[harmonic transition-state theory on RPBE//rev-vdW-DF2] surface step TiBr2* + H* → TiBr* + HBr* on γ-TiAl(110) terminated by Al (remark: may include the slab's own magnetism): log10 k_fwd (s⁻¹ per site, unit coverages) at 200 °C = -11.0, log10 k_fwd (s⁻¹ per site, unit coverages) at 300 °C = -6.8, log10 k_fwd (s⁻¹ per site, unit coverages) at 400 °C = -3.7
[HSE06 on r²SCAN+rVV10 geometries] HfO2 (polar orthorhombic, No. 29) doped with Al on 6.25% of cation sites and F on 3.12% of anion sites, stress-free, one quasi-random Hf30Al2O62F2 cell, uniform polarization reversal with the polar and spacer layers swapping roles: calculated band gap (at the transition state) = 6.64 eV
[r²SCAN+rVV10] silanol-terminated SiO2(101) in the α-cristobalite structure, α_OH = 4.9 OH/nm² (single silanols only), reaction O-Hf(NEtMe)3* + AcOH → O-Hf(NEtMe)2(OAc)* + HNEtMe (co-reactant's ligand exchange; following O-H* + Hf(NEtMe)4 → O-Hf(NEtMe)3* + HNEtMe; the grafted Hf is bonded to one O and one OH of the surface), 1.63 nm² cell (remark: not checked against measurements): adsorption energy before reaction, E(adsorbed) − E(separated) = -0.88 eV, energy change from the separated reactants to the separated products, at the energetically preferred site found = -1.25 eV
[LAK on r²SCAN geometries] InGaZnO4 in the amorphous phase, O atom (bonded to 1 Ga and 2 Zn; 2.77 Å from the defect) at an O vacancy holding one H (charge +1; as H on metal; the missing O was bonded to 1 Ga and 2 Zn; nearest metals Zn at 1.8 Å, Zn at 2.6 Å, Ga at 3.5 Å, Zn at 3.6 Å and Zn at 3.6 Å) (remark: such values missed their lab check; a learned potential made the glass; includes a lasting rearrangement of the glass): ¹⁷O C_Q = 3.57 MHz
[r2SCAN meta-GGA] Σ = 13, (431)[-111] symmetrical tilt boundary in f.c.c. Ir: radius of the largest interstitial hole, to the nearest nucleus = 2.25 Å
[transition-state theory on optB88-vdW//r²SCAN+rVV10] clean (0001) facet of Ru, reaction Hf(NEtMe)4 → Hf(NEtMe)3* + NEtMe* (Hf(NEtMe)4 = tetrakis(ethylmethylamido)hafnium) at a full inhibitor layer of acetic acid (bound by AcOH → C2H3O2* + ½ H2; 7.6 per nm²), less one molecule per cell,, 1.57 nm² cell, gas at 10 Pa (remark: not checked against measurements; from a constrained structure, not a true saddle; with estimated vibrations): log10 of the rate constant from the adsorbed state in s⁻¹ at 250 °C = -26.1
[LDA on r²SCAN+rVV10 geometries] a free-standing (112) film of 8 cation layers cut from tetragonal (P42/nmc) ZrO2, indexed on a 3.6 × 3.6 × 5.2 Å cell, 1×2 cell, bare (remark: not checked against measurements): E(parent bulk) − E(monoclinic P21/c bulk) = 54.7 meV per cation
[r2SCAN meta-GGA] Ta4N5 (I4/m, No. 87), substitutional Al impurity at the N site, the lowest of the inequivalent sites (remark: not checked against measurements): Al impurity formation energy, referenced to bulk Al and N2 = 3.06 eV
[HSE06 on r²SCAN geometries] amorphous multicomponent oxide with In, Ga and Zn cations in a mole ratio of 4:1:1, O atom (bonded to 2 In and 1 Ga; 3.09 Å from the defect) at an O vacancy holding one H (charge -1; as H on metal; the missing O was bonded to 1 In and 2 Ga; nearest metals Zn at 1.7 Å, In at 1.8 Å, In at 2.3 Å, In at 2.4 Å and Ga at 3.5 Å) (remark: such values missed their lab check; a learned potential made the glass; metals trap two of the electrons, and in HSE06 such forms are almost never as stable as charge +1): ¹⁷O C_Q = 3.85 MHz
[r²SCAN+rVV10//rev-vdW-DF2] the reaction I2* → 2 I* on Si-terminated NiSi2(111) (remark: not checked against measurements): reaction energy with each species adsorbed separately = -2.14 eV
[transition-state theory on optB88-vdW//r²SCAN+rVV10] non-crystalline HfO2 with 6.7 surface OH groups per square nanometer, reaction O-[C3H9Si]* + HfCp(NMe2)3 → O-Hf(C5H5)(NMe2)2* + [C3H9Si]NMe2 (HfCp(NMe2)3 = (cyclopentadienyl)tris(dimethylamido)hafnium) at a full inhibitor layer of (dimethylamino)trimethylsilane (bound by SiMe3(NMe2) + H* → SiC3H9* + C2H7N; 2.5 per nm²), less one molecule per cell,, 1.19 nm² cell, gas at 10 Pa (remark: not checked against measurements; from a constrained structure, not a true saddle; one patch of a glass that a learned potential made; the true top may be higher; with estimated vibrations): log10 of the rate constant from the adsorbed state in s⁻¹ at 250 °C = -9.8
[r²SCAN+rVV10] Al–Sc co-doped polar o-phase ZrO2 (Pca2_1) with Al on 3.12% and Sc on 3.12% of cation sites, compensated by vacancies on 1.56% of O sites, stress-free, one quasi-random Zr30AlScO63 cell (remark: not checked against measurements): Hill bulk modulus, B_H = 196 GPa, VRH shear modulus = 90 GPa
[B3LYP-D4/C-PCM] first transition state in the aqueous cleavage of the Si-Sb bond of SiH2(OH)-SbH2 (a cluster model of antimony-doped silicon) by OH⁻, 3 further explicit waters, etchant at 1 mol/L, associative path; at this point: Si-O forms: distance between the central Si and the leaving Sb = 2.589 Å, imaginary frequency magnitude = 85 cm^-1, r(Si–O, forming) = 2.622 Å, entering group–reaction centre–leaving group angle = 77 degrees
[DD-r²SCAN] diamond cubic Si (Fd-3m), Pt on Si's site, net spin 1 μB at charge +1 and 0 μB at charge 0 (remark: the spin is unsure; the carrier changes its orbital on the way; from an extrapolated curve; such barriers missed their lab check, and real ones can be far lower): classical hole capture barrier at charge 0 from the configuration coordinate diagram = 0.11 eV
[PBEsol on HSE06 geometries] c-diindium trioxide, O-Si pair (O_i–Si_In), charge +2, spin 1/2, on the In site with 6 O at a mean 2.19 Å, about C1 symmetry, nucleus: In with 6 O at 2.11 to 2.21 Å, 4.47 Å from the atom with the most spin: NQCC of ¹¹⁵In = 133 MHz, site spin magnetisation (Voronoi-cell integration) = 0.002 electrons
[RPBE//rev-vdW-DF2] SiH4* + Cl* → SiH3* + HCl* on W(110) (remark: not checked against measurements): reaction energy with each species adsorbed separately = 1.82 eV
[ωB97M-V//ωB97X-D3(BJ)] gas-phase addition reaction of MoO2Cl2 with H2 giving MoH(O)(OH)Cl2 (remark: not checked against measurements): enthalpic barrier at 298 K from infinitely separated reactants along the singlet reaction path = 175.8 kJ/mol
[r²SCAN+rVV10 + harmonic transition-state theory] O vacancy near the interface of amorphous HfO2 on monolayer WSe2, 3.2 Å into the amorphous HfO2 from interface 1, total charge +1, reaction: H in the O vacancy → the vacancy + H on a nearby anion (remark: one path at one site in one model; an end point may not be fully relaxed; only H's modes are counted; no tunnelling; not checked against measurements): hydrogen/deuterium rate ratio of the forward reaction at 125 °C = 0.7, hydrogen/deuterium rate ratio of the forward reaction at 400 °C = 0.9, reverse-rate isotope ratio, H over D, at T = 125 °C = 1.5, reverse-rate isotope ratio, H over D, at T = 400 °C = 1.4
[B3LYP-D4/C-PCM with 12 explicit outer waters] [VO(C3H2O4)(OH)(H2O)2](aq), octahedral, singlet, ligand bound by 2 carboxyl O; ligand, in any protonation state: malonate: average V–O(carboxyl) bond length = 1.946 Å, d_avg(V=O) = 1.570 Å, average V–OH bond length = 1.773 Å, mean V–O(water) bond distance = 2.170 Å, H-bond count with outer waters (solute as donor) = 5, number of H-bonds accepted from outer-shell waters = 6
[HSE06 hybrid DFT] AlSb (aluminium antimonide), interstitial W (remark: a lower state may be missing; this method missed its lab check on levels): ZPL position for electron capture by a center of charge +1 = 1.16 eV, lattice relaxation energy for electron capture by the +1 charge state = 0.14 eV, avg. phonon energy (e⁻ capture at q = +1) = 31 meV, lower limit on the Huang–Rhys factor for electron capture by a center of charge +1 = 4.5, classical NMP barrier (e⁻ capture, initial charge state +1) = 1.85 eV, free-to-bound emission peak (radiative electron capture, initial q = +1) = 1.02 eV
[ωB97M-V//ωB97X-D3(BJ)] gas-phase dissociation MgCl(OMe)⁻ → MgCl + OCH3⁻ (remark: not checked against measurements): ΔE_diss(0 K) = 3.15 eV
[transition-state theory on optB88-vdW//r²SCAN+rVV10] amorphous Al2O3 with 7.2 OH per nm², carrying the product of MoF6 → MoF5* + F* (with one of the surface's O pulled off it and onto the Mo in the product's settled form, so that the unit has no bond to the surface), reaction MoOF5* + H2 → MoHOF4* + HF, 1.11 nm² cell, gas at 10 Pa (remark: not checked against measurements; one patch of a glass that a learned potential made; the precursor's own reaction is doubtful; the slab has a lower form): Arrhenius activation energy of the reaction from the adsorbed state at 250 °C = 1.69 eV, log10 of the rate constant from the adsorbed state in s⁻¹ at 250 °C = -5.4, log10 of the rate constant of the reverse reaction in s⁻¹ at 250 °C = 4.1, Arrhenius activation energy for desorption of the gaseous product at 250 °C = 0.52 eV, lg(k_des/s⁻¹) for gaseous product desorption, T = 250 °C = 10.8, log10 of the reaction probability at 250 °C = -18.7
[rev-vdW-DF2//r²SCAN+rVV10] bare TiN(100) slab, inhibitor layer of thiophene (bound by thiophene → C4H3S* + ½ H2), 1.78 nm² cell (remark: r2SCAN+rVV10 missed its lab check on layers' densities and losses; its electronic state is in doubt; this layer may not form): reaction energy per additional molecule on increasing the coverage from 3.4 to 3.9 nm⁻² = -0.16 eV, reaction energy per additional molecule on increasing the coverage from 3.9 to 4.5 nm⁻² = 0.33 eV
[r²SCAN+rVV10] AlN glass, reaction Al-N + H2 → Al-H + H-N of one molecule with one Al-N bond, at one 1.79 Å bond picked for a low product, with the attacked Al bonded to 4 N, and the leaving N to 3 Al at angles of 107° and 136° to the bond (remark: a learned potential made the glass): ZPE correction to the energy of the reactant complex (relative to the isolated molecule and pristine glass) = 0.20 eV